Computed values

compound, case, method, remark, result
"amorphous Si2N2O (1.7 NH2/nm², 3.4 OH/nm², 3.4 NH/nm²)", "bis(ethylcyclopentadienyl)ruthenium adsorbed on a full inhibitor layer of (dimethylamino)trimethylsilane (bound by SiMe3(NMe2) + H* → SiC3H9* + C2H7N; 2.5 per nm²), less one molecule per cell,, 1.18 nm² cell, gas at 10 Pa", transition-state theory on r²SCAN+rVV10, not checked against measurements; one patch of a glass that a learned potential made; the slab has a lower form; with estimated vibrations, "base-10 logarithm of the equilibrium fractional coverage of the intact adsorbate at 250 °C, without reactions -7.7"
amorphous SiO2 with 4.1 OH/nm², "dicarbonyl(cyclopentadienyl)(ethyl)ruthenium adsorbed on a full inhibitor layer of bis(dimethylamino)dimethylsilane (bound by SiMe2(NMe2)2 + H* → SiC4H12N* + C2H7N; 2.1 per nm²), 1.45 nm² cell, gas at 10 Pa", transition-state theory on rev-vdW-DF2//r²SCAN+rVV10, not checked against measurements; one patch of a glass that a learned potential made; the slab has a lower form; with estimated vibrations, "base-10 logarithm of the equilibrium fractional coverage of the intact adsorbate at 250 °C, without reactions -7.9"
(-111) facet of monoclinic HfO2 bearing 2.3 terminal and 2.3 bridging hydroxyl (OH) groups per square nanometer, "tetrakis(dimethylamido)hafnium adsorbed on a full inhibitor layer of aniline (bound by aniline + OH* → C6H6N* + H2O; 4.6 per nm²), less one molecule per cell,, 1.31 nm² cell, gas at 10 Pa", transition-state theory on ωB97M-V//r²SCAN+rVV10, not checked against measurements; with estimated vibrations, "base-10 logarithm of the equilibrium fractional coverage of the intact adsorbate at 250 °C, without reactions -7.7"
Ru(0001) with a (2×2) overlayer of 0.25 ML O in hcp hollow sites, "MoCl5 adsorbed, 1.01 nm² cell, gas at 10 Pa", transition-state theory on rev-vdW-DF2//r²SCAN+rVV10, not checked against measurements, "base-10 logarithm of the equilibrium fractional coverage of the intact adsorbate at 250 °C, without reactions 0.0"
"NH2/NH-terminated amorphous Si3N4 (4.3 NH2/nm², 4.3 NH/nm²)", "tris(methylcyclopentadienyl)yttrium adsorbed, 1.16 nm² cell, gas at 10 Pa", transition-state theory on HSE06-D3(BJ)//r²SCAN+rVV10, not checked against measurements; one patch of a glass that a learned potential made; the reference surface relaxed to a lower form; the slab has a lower form, "base-10 logarithm of the equilibrium fractional coverage of the intact adsorbate at 250 °C, without reactions -1.0"
bare TiN(100), "Mo(CO)6 adsorbed on a full inhibitor layer of isopropanol (bound by iPrOH → C3H7O* + ½ H2; 5.0 per nm²), 1.78 nm² cell, gas at 10 Pa", transition-state theory on rev-vdW-DF2//r²SCAN+rVV10, not checked against measurements; its electronic state is in doubt; with estimated vibrations, "base-10 logarithm of the equilibrium fractional coverage of the intact adsorbate at 250 °C, without reactions -10.2"
amorphous Al2O3 with 7.2 OH/nm², "bis(acetylacetonato)dioxomolybdenum adsorbed on a full inhibitor layer of aniline (bound by aniline + OH* → C6H6N* + H2O; 4.5 per nm²), 1.11 nm² cell, gas at 10 Pa", transition-state theory on rev-vdW-DF2//r²SCAN+rVV10, not checked against measurements; crowded by its periodic images; one patch of a glass that a learned potential made; the slab has a lower form; with estimated vibrations, "base-10 logarithm of the equilibrium fractional coverage of the intact adsorbate at 250 °C, without reactions -8.5"
clean (110) facet of W, "HfCl4 adsorbed on a full inhibitor layer of CF3C2H4SH (bound by CF3C2H4SH → C3H4SF3* + ½ H2; 6.1 per nm²), less one molecule per cell,, 1.48 nm² cell, gas at 10 Pa", transition-state theory on r²SCAN+rVV10, not checked against measurements; the reference layer relaxed to a lower form; with estimated vibrations, "base-10 logarithm of the equilibrium fractional coverage of the intact adsorbate at 250 °C, without reactions -9.7"
clean (111) facet of Cu, "bis(2,4-dimethylpentadienyl)ruthenium adsorbed on a full inhibitor layer of butanethiol (bound by BuSH → C4H9S* + ½ H2; 6.1 per nm²), 1.48 nm² cell, gas at 10 Pa", transition-state theory on rev-vdW-DF2//r²SCAN+rVV10, not checked against measurements; with estimated vibrations, "base-10 logarithm of the equilibrium fractional coverage of the intact adsorbate at 250 °C, without reactions -12.3"
"CoSi2(111) (bare, Si-Co-Si termination)", "tricarbonyl(trimethylenemethane)ruthenium adsorbed on a full inhibitor layer of (dimethylamino)trimethylsilane (bound by SiMe3(NMe2) → SiC5H14N* + H*; 2.7 per nm²), 1.10 nm² cell, gas at 10 Pa", transition-state theory on optB88-vdW//r²SCAN+rVV10, not checked against measurements; with estimated vibrations, "base-10 logarithm of the equilibrium fractional coverage of the intact adsorbate at 250 °C, without reactions -8.1"
hydroxylated h-La2O3(0001) with 10.0 OH nm⁻², "MoCl5 adsorbed on a full inhibitor layer of aniline (bound by aniline + OH* → C6H6N* + H2O; 3.3 per nm²), less one molecule per cell,, 1.20 nm² cell, gas at 10 Pa", transition-state theory on r²SCAN+rVV10, "not checked against measurements; the adsorbed precursor is ionized, so this holds only at about one per cell; the slab has a lower form; the surface has many forms, and lower ones may exist; with estimated vibrations", "base-10 logarithm of the equilibrium fractional coverage of the intact adsorbate at 400 °C, without reactions -2.1"
"hydroxylated rutile SnO2(110), with 4.7 terminal OH and 4.7 bridging OH per nm²", "tricarbonyl(trimethylenemethane)ruthenium adsorbed on a full inhibitor layer of (dimethylamino)trimethylsilane (bound by SiMe3(NMe2) + H* → SiC3H9* + C2H7N; 2.3 per nm²), less one molecule per cell,, 1.29 nm² cell, gas at 10 Pa", transition-state theory on r²SCAN+rVV10, not checked against measurements; sensitive to the slab's thickness; with estimated vibrations, "base-10 logarithm of the equilibrium fractional coverage of the intact adsorbate at 250 °C, without reactions -7.6"